Simulation summary

compound & space group & case & method & remark & result \\
\hline
bare bixbyite In2O3(111) & - & etch step (*Cl)2(*O)2(*OH)InCl → the surface without it + InCl3(g) (InCl3 leaving; once the site has reacted with 3 HCl), 1.78 nm² cell & rev-vdW-DF2//r2SCAN+rVV10 & not checked against measurements; a higher saddle may lie on the way; it's only for a move to another site; other bonds change too; the saddle covers only part of the step; the saddle may be that of another motion & barrier height referenced to an intermediate 0.79 eV; reverse activation energy relative to the adsorbed products 0.81 eV; overall activation barrier including desorption (largest uphill energy difference from any state to a later one) 2.34 eV \\
a free-standing (001) film of 6 cation layers cut from monoclinic (P21/c) ZrO2 & - & 2×1 cell, bare, doped with 1 N for O and 1 F for O per 54 Å² cell, dopants in the middle layers & PBEsol on r2SCAN+rVV10 geometries & not checked against measurements & solution energy of N taking up HF and NH3 and giving off H2O 1.690 eV per N; absolute change in vacuum-level offset upon doping 0.11 eV \\
(10-10) face of GaN with all outermost Ga singly NH2-terminated and all outermost N singly H-terminated & - & reaction N-H* + TiCl4 → N-TiCl3* + HCl (first ligand exchange), 0.99 nm² surface cell & r2SCAN+rVV10 & - & calculated pre-reaction bandgap of the thin slab with surface states included 2.56 eV; calculated thin-slab E_g including surface states after reaction and desorption of any gaseous byproduct 2.51 eV \\
wurtzite AlN & P63mc & Si on Al's site next to Zn on Al's site, in its lowest form at each charge & DFT-HSE06 & not checked against measurements & formation energy relative to the unstrained crystal at -1.5% hydrostatic volume strain, defect charge 0 4 meV; formation energy relative to the unstrained crystal at +1.5% hydrostatic volume strain, defect charge 0 -5 meV; formation enthalpy change of the defect in charge state 0 with -2% equibiaxial strain in the (001) plane -20 meV; formation enthalpy change of the defect in charge state 0 with +2% equibiaxial strain in the (001) plane 5 meV; formation enthalpy change of the defect in charge state 0 with uniaxial loading along [100] to -1% strain, preferred orientation -7 meV; formation enthalpy change of the defect in charge state 0 with uniaxial loading along [100] to +1% strain, preferred orientation -6 meV \\
amorphous SiBCN network in which 8% of the atoms are hydrogen (simulation cell Si28B24N54C8H10) & - & one Xe atom, lowest-energy site in one cell, centered 3 Å from the nearest atom of the pristine glass, shortest contact Xe–H 3.03 Å & r2SCAN on r2SCAN+rVV10 geometries & not checked against measurements; the glass is a bond-switching model & dissolution energy (referenced to the free gas, negative if favorable) 0.22 eV \\
Sr/Ti co-substituted AlN in the layered hexagonal phase, kept flat, with cation-site fractions of 8.33% and 8.33%, respectively & - & zero stress, one Al40Sr4Ti4N48 special quasirandom structure (SQS) & HSE06 on r2SCAN+rVV10 geometries & not checked against measurements & valence band edge relative to the wurtzite VBM, with levels aligned at the anions 0.55 eV; shift of the conduction band minimum from its wurtzite-phase value, referenced to the anions 0.02 eV \\
gas-phase dissociative ionization e⁻ + W(C2Me2)(CO)5 → W(CO)5⁺ + MeC≡CMe + 2 e⁻ & - & C2Me2: 2-butyne & r2SCAN-D4//ωB97X-D3(BJ) & not checked against measurements & thermodynamic energy threshold E_thr at 0 K 9.88 eV \\
Zn/Zr co-substituted GaN in the layered hexagonal phase, kept flat, with cation-site fractions of 8.33% and 8.33%, respectively & - & on a wurtzite-phase (0001) template at 0% epitaxial strain, single quasirandom Ga40Zn4Zr4N48 supercell & r2SCAN+rVV10 & - & Ga effective coordination number 3.1; mean bond length at Ga sites 1.859 Å; Zn effective coordination number 3.0; mean bond length at Zn sites 1.915 Å; Zr effective coordination number 3.9; mean bond length at Zr sites 2.031 Å \\
amorphous In-Ga-Zn-O (In:Ga:Zn = 3:2:1) & - & O atom (bonded to 3 In; to 4 In without the defect; 2.52 Å from the defect) at an O vacancy (charge 0; the missing O was bonded to 2 In, 1 Ga and 1 Zn; nearest metals Zn at 1.5 Å, Ga at 1.7 Å, In at 2.2 Å, In at 2.7 Å and In at 3.2 Å) & DFT-r2SCAN & such values missed their lab check; a learned potential made the glass & ¹⁷O quadrupole coupling C_Q (eQV_zz/h) 4.17 MHz; EFG asymmetry parameter η 0.55 \\
splitting of Zr(CH3O)(CH3)* into Zr(CH3)* and CH3O* on the silicon-terminated (021) face of ZrSi2 (c the shortest axis, b the longest) & - & - & rev-vdW-DF2 & this method missed its lab check; the barrier may be too low, as DFT didn't follow the whole path & activation energy from the adsorbed reactant 0.98 eV \\
C on O's site with added H near the interface of amorphous HfO2 on amorphous InGaZn4O7 & - & 3.7 Å into the amorphous InGaZn4O7 from interface 1 & DFT-r2SCAN & one site in one model; includes a wider rearrangement of the stack; an unsure charge correction; the passivant doesn't stay bonded at the defect; not checked against measurements & binding energy E_b referenced to an isolated H atom, positive for a bound state, for the Fermi level at the valence band maximum of amorphous InGaZn4O7 4.20 eV; detachment energy of hydrogen as a free atom when the Fermi level lies at midgap of amorphous InGaZn4O7 3.54 eV; hydrogen binding energy (positive when bound, relative to the free atom) for E_F at the bottom of the conduction band of amorphous InGaZn4O7 2.88 eV \\
gas-phase SiHCl3 activation by Pt(CH3)2 through oxidative addition to yield PtH(SiCl3)(CH3)2 & - & - & PBE0-D3(BJ)//ωB97X-D3(BJ) & the same calculation in ωB97M-V missed its lab check on activation energies & enthalpy of the singlet transition state for step 2 of 2 relative to the separated reactants at 298 K -108.9 kJ mol⁻¹ \\
quartz (silica) & P3221, #154 & (Ge_Si–N_O) defect complex, ground-state configuration in each charge state & DFT-r2SCAN & the supercell may bias an open shell's anisotropy; not checked against measurements & P_min (q = 0), lowest principal value of the elastic dipole tensor P_ij (P > 0 for expansion) 0.1 eV; middle principal value of the elastic dipole tensor P_ij at q = 0 (positive = expands the crystal) 0.9 eV; elastic dipole tensor, max. principal value (q = 0, > 0 for expansion) 3.0 eV \\
B4 zinc oxide & - & (Cu_Zn–Li_Zn) defect complex, charge -1, spin 1/2, about Cs symmetry, nucleus: Zn with 4 O at 1.95 to 1.98 Å, 3.25 Å from the atom with the most spin & DFT-HSE06 & - & C_Q(⁶⁷Zn) -1.61 MHz; EFG asymmetry parameter η 0.22; Voronoi spin population of the atom 0.002 electrons; atomic p spin population ρ_p (PAW sphere) 0.001 electrons; d-orbital spin population in the atom's PAW sphere 0.001 electrons \\
ScAl & Pm-3m, #221 & vacancy-mediated palladium diffusion, substituting for Sc, as a complex with a vacant Sc site & DFT-r2SCAN & - & Bader charge of Pd in the lowest-energy configuration -2.20 e; magnetic moment of Pd in the lowest-energy state 0 μ_B; ground-state relaxation volume -18.1 Å^3; shortest Pd-Al distance in the lowest-energy state 2.65 Å; shortest Pd-Sc distance in the lowest-energy state 3.34 Å \\
0.25 ML O(hcp)/Ru(0001)-(2×2) & - & N atom (bonded to H, and to 3 Ru of the surface) of intact adsorbed NH, adsorbed at an areal density of 0.99/nm² & RPBE ΔSCF on r2SCAN+rVV10 geometries & not checked against measurements & shift in N 1s core ionisation energy (binding energy plus adsorbate-free surface work function) relative to nitrogen attached to 3 H in NH3 gas -2.96 eV \\
cubic boron arsenide & F-43m, #216 & H_i center, charge +1, Cs symmetry, atom: the defect's H, with 1 B and 1 As as neighbours & DFT-r2SCAN & - & B-H-As angle 151 degrees \\
α-alumina & R-3c, #167 & (N_O–V_Al) defect complex, charge state -1, C1 symmetry & HSE06 at r2SCAN's lattice & - & length of the defect's N-O bond 1.412 Å \\
Pt(111) (clean surface) & - & surface Pt atom (bonded to H and 9 Pt, and to As of the adsorbate; 0.1 Å above the adsorbate-free surface's top heavy atom) beside reacted AsH3 (split into As (on Pt) and 3 × H (on Pt)), adsorbed at an areal density of 0.94/nm² & RPBE ΔSCF on r2SCAN+rVV10 geometries & its lab check passed, but had no case like this; other products may be lower & BE(Pt 4f7/2) relative to the Fermi edge with single-line experimental calibration 71.40 eV; ΔE_B(Pt 4f7/2) relative to the substrate line 0.34 eV \\
the reaction Al(CH3)Cl* → AlCl* + CH3* on Co(0001) & - & - & harmonic transition-state theory on r2SCAN+rVV10//rev-vdW-DF2 & the same calculation in rev-vdW-DF2 missed its lab check on barriers & 200 °C forward rate constant, log10(k/s⁻¹) 8.6 \\
ordered Ga0.25Al0.75P & P-43m, #215 & Na_Al center, chemically ordered alloy, elemental reservoirs (Δμ_i = 0 for all species) & r2SCAN with HSE06 band edges & not checked against measurements & defect formation energy E^f for a mid-gap Fermi level 3.38 eV; equilibrium charge state for a mid-gap Fermi level -1 e \\
Si dangling bond back-bonded to three C atoms near the interface of SiO2 on the polar (0001) and (000-1) faces of 4H-SiC & - & 0.8 Å into the 4H-SiC from interface 1, the Si face, (0001), of 4H-SiC against SiO2, total charge 0, reaction: Si• + H2S → Si-SH + H & DFT-HSE06 & one path at one site in one model; more than one step, with one saddle converged; not checked against measurements & energy of the transition state with respect to the neutral dangling bond plus free H2S 2.51 eV \\
the reaction Al(C2H5)3Br* + ZrBr3* → Al(C2H5)2Br* + Zr(C2H5)Br3* on Al-terminated D023-ZrAl3(110) & - & - & harmonic transition-state theory on RPBE//rev-vdW-DF2 & - & log10 of the forward rate constant in s⁻¹ at 200 °C, per site at unit coverages 4.4; log10 of the forward rate constant in s⁻¹ at 300 °C, per site at unit coverages 5.8; log10 of the forward rate constant in s⁻¹ at 400 °C, per site at unit coverages 6.7; log10 of the reverse rate coefficient in s⁻¹ per surface site at 300 °C, for unit coverages of the reacting species 2.9 \\
amorphous In-Ga oxide (In:Ga = 1:2) & - & O atom (bonded to 3 Ga; 2.72 Å from the defect) at interstitial H (charge -1; as H on metal; nearest metals Ga at 1.7 Å, In at 1.9 Å, Ga at 3.1 Å, Ga at 3.2 Å and In at 3.2 Å) & DFT-r2SCAN & not checked against measurements; a learned potential made the glass; usually not the lowest form at this charge; includes a lasting rearrangement of the glass; without the cell's charged background, about 0.2 eV higher per unit of positive charge; with the core hole its sign may differ & initial-state O 1s core-level binding energy shift relative to the O average in the defect-free film 0.88 eV; initial-state O 1s core-level shift (CLS) from the same atom's binding energy in the pristine structure 0.07 eV \\